Calculated properties

With r2SCAN+rVV10, we obtain for a single Sb atom adsorbed on monolayer 1T-HfS2 (unreacted with the surface) (remark: this method missed its lab check) a single-atom adsorption strength relative to the gas-phase atom (higher = more strongly bound) of 0.48 eV.
With rev-vdW-DF2, we obtain for subsurface interstitial O under the Si/Ti-terminated C54-TiSi2(131) surface (axes a < b < c, the most weakly bound atom of an adsorbed layer of 5.4 O atoms/nm² (4 per cell), with the others left on the surface, most stable site 2.15 to 4.3 Å deep) a largest O-induced displacement of a host atom (all O atoms in the cell combined) of 0.35 Å and an elastic energy stored in the cell's host lattice by all its oxygen atoms of 1.75 eV.
With vdW-DF2, we obtain for trimethylchlorosilane (TMCS) on a bare (100)-oriented TaC substrate (coverage 0.78 per nm², reacted: split into SiC3H9 (on C and Ta) and Cl (on Ta), 1 Si-Cl bond opened) (remark: the same calculation in r2SCAN+rVV10 missed its lab check; other products may be lower) a ΔE_ads, reactive, from the gas phase (exothermic < 0) of -0.78 eV.
With r²SCAN, we obtain for a single Cl-for-O substitution in an amorphous oxide with cation composition In:Ga:Zn = 1:3:6 (at an O site originally bonded to Ga at 1.82 Å, Ga at 1.83 Å, Zn at 1.98 Å) (remark: a learned potential made the glass; not checked against measurements; one site in one model; includes a lasting rearrangement of the glass) a Fermi level, counted upwards from the conduction band minimum, at which the ion takes two electrons and parts into a neutral O vacancy and a distant ion (charge +1) of 0.15 eV.
Calculations on an O atom (neighbours Ga at 1.81 Å (which has 4 O), Ga at 1.86 Å (4 O), In at 2.12 Å (6 O); 2.06 Å from the defect) at an O vacancy (charge +2; the missing O was bonded to 1 In and 2 Ga; nearest metals Ga at 2.3 Å, Ga at 2.4 Å, In at 2.6 Å, Zn at 2.8 Å and Ga at 3.1 Å) in non-crystalline In–Ga–Zn oxide with [In]:[Ga]:[Zn] = 2:3:1 with r2SCAN with half a core hole (remark: such values missed their lab check; a learned potential made the glass; includes a lasting rearrangement of the glass) yield a ΔE_onset (O K-edge XAS, relative to the same atom without the defect) of 0.24 eV and an E_centroid(with defect) − E_centroid(without defect) for the same atom's O K-edge absorption of -0.18 eV.
With LC-ωPBE-D3(BJ)/SMD//B3LYP-D4, we obtain for the reaction of Si(NH2)2(OH)-NH2 (cluster model of silicon nitride) with HO2⁻ in water that cleaves the Si-N bond of the cluster while leaving the O-O bond of HO2⁻ intact (3 further explicit waters, etchant at 1 mol/L, associative path) (remark: this method missed its lab check) a free energy of adduct intermediate IM3 with respect to the isolated reactants at 25 °C of 0.7 kJ/mol, a ΔG‡ of TS4 (Si–N bond scission) measured from the separated reactants at 25 °C of 8.8 kJ/mol and a G(product complex) − G(separated reactants) at 25 °C of -31.9 kJ/mol.
Calculations on a F_O center in Si2N2O [Cmc2_1] (net spin 0 μB at charge +1 and 1 μB at charge 0) with DD-r2SCAN (remark: one charge is never the lowest (negative U); one vibration describes it poorly; from an extrapolated curve; such values missed their lab check) yield a Huang–Rhys S of the final charge state 0 after a vertical transition at the geometry of charge state +1 of 78.
With HSE06 on r2SCAN geometries, we obtain for an In atom (bonded to 4 O at 2.04 to 2.17 Å) in indium zinc oxide (amorphous, 5 In per 1 Zn) (defect-free, quenched sample 4) (remark: such values missed their lab check, which had only other elements; a learned potential made the glass) a ¹¹⁵In quadrupolar coupling constant C_Q of -328 MHz.
With LAK on r2SCAN geometries, we obtain for an In atom (bonded to 5 O; 3.57 Å from the defect) at an O vacancy (charge +2; the missing O was bonded to 2 In and 1 Zn; nearest metals In at 2.4 Å, Zn at 2.5 Å, In at 2.6 Å, In at 3.3 Å and In at 3.6 Å) in amorphous In-Ga-Zn oxide (In:Ga:Zn = 10:1:1) (remark: such values missed their lab check, which had only other elements; a learned potential made the glass; the structure isn't a minimum in HSE06; includes a lasting rearrangement of the glass) a ¹¹⁵In quadrupolar coupling constant C_Q of -242 MHz.
Calculations on the band of the antisymmetric deformation of CH3 bonded to Ge (2 modes per cell) at the reacting site after the step GeH3CH3(g) → GeH2CH3* + H* (at the two atoms of one dimer (bare Si and bare Si)) on bare Si(001)-2×1 (2.4 nm² cell) with GGA-PBEsol (remark: the product may have lower forms) yield an intensity-weighted average harmonic wavenumber of 1381 1/cm.
Calculations on interstitial Au in rutile GeO2 [P42/mnm] with HSE (remark: a lower state may be missing; a charge may not be stable; this method missed its lab check) yield a most positive stable charge of 5 e.
Calculations on MgZnO2, Pmc2₁ phase, with 12.5% of Mg replaced by Zr (2.6 × 10^21 cm^-3) (ordered alloy, periodic array of neutral dopants, at the undoped r2SCAN lattice, site symmetry m, no spin-orbit coupling) with TASK on r2SCAN geometries (remark: not checked against measurements; the host is distorted throughout the cell; another form is close in energy, and other methods may prefer it; the conduction band edge is ill-defined) yield an E(lowest split CBM level, doped) − E_CBM(undoped) of -1.032 eV, an unfolded spectral weight of the lowest component of the split conduction band minimum of 61 %, a doping-induced shift of the second-lowest level of the split conduction band edge of 1.069 eV and a spectral weight of the second-lowest CBM-derived level of 31 %.
Calculations on a Hg_Ga center in GaAs (charge -1, atom: Ga with 4 As at 2.41 to 2.46 Å, 4.0 Å from the defect) with r²SCAN yield a net Bader charge on Ga in the ground state of 0.67 e and a Bader charge difference Δq of Ga (defective minus pristine crystal) of 0.00 e.
With HSE06-D3(BJ)//r2SCAN+rVV10, we obtain for the ligand transfer F* + SnCl4 → Cl* + SnFCl3, which hands Cl to the added Al atom (originally bonded to 5 F) on defective α-AlF3(01-12) surface with one AlF3 added as an ad-unit (1.92 nm² cell) (remark: r2SCAN+rVV10 missed its lab check on barriers; a lower path may exist) an activation energy from the adsorbed state of 1.85 eV, a transition state energy with respect to the separated reactants of 0.50 eV, a backward barrier from the adsorbed product state of 1.74 eV and a highest overall barrier between any state and a later state, with the desorption step counted of 2.01 eV.
Calculations on Ag on Bi's site in Aurivillius-phase SrBi2Ta2O9 [Cmc21] with r²SCAN yield a nearest-neighbor Ag-O distance (charge state +3) of 1.99 Å, an off-center displacement of Ag (charge state +3) of 0.77 Å, a nearest-neighbor Ag-O distance (charge state +2) of 2.00 Å, an off-center displacement of Ag (charge state +2) of 0.68 Å, a nearest-neighbor Ag-O distance (charge state 0) of 1.99 Å and an off-center displacement of Ag (charge state 0) of 1.03 Å.
With harmonic transition-state theory on r2SCAN+rVV10//rev-vdW-DF2, we obtain for the reaction Ni(cyclo[C(CHCH3)CHCHCHCH])(EtCp)* → Ni(EtCp)* + cyclo[C(CHCH3)CHCHCHCH]* on Ni/Si-terminated NiSi(010) (axes b < a < c) (remark: the same calculation in rev-vdW-DF2 missed its lab check on barriers; an adsorbate's ring lies on the surface, and has nearly left its metal; the surface itself rearranges) a 200 °C forward rate constant, log10(k/s⁻¹) of 7.8, a 300 °C forward rate constant, log10(k/s⁻¹) of 8.9 and a 400 °C forward rate constant, log10(k/s⁻¹) of 9.7.